G0W0@ωB97X-D3(BJ)//ωB97X-D3(BJ) run on gaseous VO(OiPr)2, name: diisopropoxooxovanadium (remark: not checked against measurements) finished: binding energy of occupied level 1 (counted from the highest, with levels of like energy grouped) = 8.6 eV, binding energy of occupied level 2 (counted from the highest, with levels of like energy grouped) = 10.5 eV, binding energy of occupied level 3 (counted from the highest, with levels of like energy grouped) = 11.0 eV, binding energy of occupied level 4 (counted from the highest, with levels of like energy grouped) = 11.3 eV, binding energy of occupied level 5 (counted from the highest, with levels of like energy grouped) = 11.8 eV, binding energy of occupied level 6 (counted from the highest, with levels of like energy grouped) = 12.3 eV
LAK on r²SCAN geometries run on amorphous Ga-Zn oxide (Ga:Zn = 5:1), Ga atom (bonded to 4 O at 1.81 to 1.86 Å) (the higher in coupling of 2 such), defect-free, quenched sample 5 (remark: such values missed their lab check; a learned potential made the glass) finished: quadrupole coupling C_Q of ⁷¹Ga = 15.6 MHz
r2SCAN run on polar Pca2₁ Hf0.5Zr0.5O2 with cation-site fractions of 9.38% Y and 9.38% V, stress-free, one quasi-random Hf13Zr13Y3V3O64 cell, uniform polarization reversal through the tetragonal structure (remark: not checked against measurements; the polar phase is strongly distorted) finished: switching barrier = 38.2 meV per formula unit, energy of the reversed state relative to the start, with the dopants left in place = 9.6 meV per formula unit, spontaneous polarization (half the charge switched along c) = 33.7 μC/cm²
r²SCAN+rVV10 run on La-substituted polar orthorhombic ZrO2 with La on 6.25% of cation sites and 1.56% of the O sites vacant to compensate it, (111) film at +2% biaxial strain, one quasi-random Zr30La2O63 cell, uniform polarization reversal with oxygen crossing the cation planes, through Pbcm (remark: this method missed its lab check; real films switch at far lower fields) finished: intrinsic coercive field from the path's steepest slope (forward) = 16.0 MV/cm, intrinsic coercive field from the path's steepest slope (backward) = 14.4 MV/cm
HSE06 run on ordered Hf0.5Zr0.5O2 (#4), tantalum replacing hafnium (Ta_Hf), an ordered alloy finished: distance from the Ta atom to its nearest neighbour, O (charge -5) = 2.00 Å, displacement of the Ta atom from the lattice site (charge -5) = 0.71 Å
r²SCAN ΔSCF on r²SCAN+rVV10 geometries run on bare (10-10) β-Si3N4, N atom (bonded to 2 C and Hf; one of 2 alike) of intact adsorbed Hf(NMe2)4, coverage 0.76 per nm² (remark: not checked against measurements; at best metastable, as a reacted form is lower; a bond of the surface opens) finished: core-level N 1s binding-energy shift (relative to N bonded to 2 C and Hf in gaseous Hf(NMe2)4) = 1.56 eV, initial-state part of the N 1s shift (relative to N bonded to 2 C and Hf in gaseous Hf(NMe2)4) = 2.59 eV, final-state (screening) part of the N 1s shift (relative to N bonded to 2 C and Hf in gaseous Hf(NMe2)4) = -1.03 eV
TASK on r²SCAN geometries run on Zn-substituted Ge (Fd-3m, dopant site fraction 3.12%, dopant density 1.4×10²¹ cm⁻³), periodic array of neutral dopants, at the undoped r2SCAN lattice, no spin-orbit coupling, conduction band edge taken at L (remark: the same calculation in HSE06 missed its lab check; the mass is rough, as the band is strongly mixed) finished: optical effective mass of the holes = 0.340 m_e, unscreened plasma energy = 3.33 eV
RPBE//rev-vdW-DF2 run on the reaction MoBr4* → MoBr3* + Br* on Mo(110) precovered with 3.6 C2H5 per nm², 1.12 nm² cell (remark: an adsorbed state may be short-lived; the saddle has no imaginary mode on a rigid slab; an earlier saddle may be higher; further bonds break past the saddle) finished: activation barrier from the adsorbed reactant = 0.15 eV
rev-vdW-DF2 run on α-quartz SiO2(10-10) with 7.6 vicinal silanols per nm², ordered monolayer of the silanetriol C12H28O3Si (O-H* + R-Si(OH)3 → O-Si(OH)2R* + H2O, R = dodecyl), 3.82 molecules per nm², 1 per cell (remark: the silanes aren't cross-linked) finished: number of gauche bonds in the tails = 0 per cell, mean number of bonds to the surface = 1 per molecule, bond length from the molecule's Si to the surface's O = 1.71 Å
binary-encounter-Bethe (BEB) theory on G0W0 levels//ωB97X-D3(BJ) run on gaseous FCO, name: fluoroformyl radical (remark: not checked against measurements) finished: electron-impact ionization rate coefficient (Maxwellian electrons, kT = 2 eV) = 2.2e-17 m³/s, electron-impact ionization rate coefficient (Maxwellian electrons, kT = 3 eV) = 2.6e-16 m³/s, electron-impact ionization rate coefficient (Maxwellian electrons, kT = 5 eV) = 2.5e-15 m³/s, electron-impact ionization rate coefficient (Maxwellian electrons, kT = 10 eV) = 1.8e-14 m³/s
rev-vdW-DF2 run on hydroxylated monoclinic HfO2(-111), with 2.3 terminal OH and 2.3 bridging OH per nm², band of the twist of CH2 bonded to two C (mixed with the twist of CH2 bonded to C and Si; one mode per cell) at the reacting site after the step O-H* + Si(nPr)Cl3 → O-Si(nPr)Cl2* + HCl, 1.3 nm² cell (remark: such values missed their lab check in r2SCAN+rVV10; the product may have lower forms) finished: harmonic wavenumber = 1282 cm-1
rev-vdW-DF2 run on CH3CHC on the (100) surface of iridium finished: net Bader charge on the adsorbate = -0.34 e, work function change on adsorption (one adsorbate per 1.19 nm²) = -0.50 eV, highest harmonic wavenumber of the adsorbate = 3012 cm-1
BEEF-vdW on rev-vdW-DF2 geometries run on uncoated AlN(10-10) substrate, ordered monolayer of the thiol C7H8S (R-SH → RS* + H*, R = benzyl, H* on a surface anion), 4.32 molecules per nm², 2 per cell (remark: not checked against measurements) finished: reaction energy per molecule (from the uncoated surface and the gas, negative if favourable) = -3.00 eV
r2SCAN run on amorphous In-Zn-O with In:Zn = 1:5, In atom (with a share of the trapped electrons; neighbours O at 2.11, 2.21, 2.21 and 2.57 Å; nearest metal Zn at 2.55 Å; 3.24 Å from the defect) at interstitial H (charge -1; as a hydroxyl; nearest metals Zn at 2.4 Å, Zn at 2.4 Å, Zn at 2.7 Å, Zn at 2.7 Å and Zn at 3.0 Å) (remark: such values missed their lab check, which had only other elements; a learned potential made the glass; it may ionize in a larger cell; metals trap two of the electrons, and in HSE06 such forms are almost never as stable as charge +1; includes a lasting rearrangement of the glass) finished: quadrupole coupling C_Q of ¹¹⁵In = -311 MHz, field-gradient asymmetry η = 0.55
optB88-vdW//rev-vdW-DF2 run on decomposition of adsorbed Al(N(CH3)2)2F to adsorbed Al(N(CH3)2)2 and adsorbed F on RuAl(110) terminated by both Al and Ru (remark: the same calculation in rev-vdW-DF2 missed its lab check) finished: activation barrier from the adsorbed reactant = 1.24 eV, energy of the transition state relative to the gas-phase reactant = -1.66 eV
r²SCAN on HSE06 geometries run on cubic yttrium oxide (#206), zirconium–vacancy complex (Zr_Y–V_O), charge 0, spin 1/2, on the Y site with 6 O at a mean 2.28 Å, about C1 symmetry, nucleus: O with 4 Y at 2.26 to 2.31 Å, 5.73 Å from the atom with the most spin finished: quadrupole coupling eQVzz/h of ¹⁷O = -0.85 MHz, net spin on the atom (in its Voronoi cell) = 0.031 electrons